Calculated properties

According to PBE, ordered PdCd1.5Hg0.5Al (Pm) (remark: doubtful: it includes the strain energy of another functional's geometry) has an enthalpy of mixing ΔH_mix from the Pm end members PdCd2Al and PdHg2Al of 9.296 meV atom⁻¹.